Computed values

crystal  symmetry  method  result
Sc3P2Se  P-3m1  DFT-r2SCAN  shear modulus 68 GPa; elastic modulus (E) 165 GPa
YSb3S6  P2_1/m  r2SCAN+rVV10  net magnetization 0.00 μ_B/atom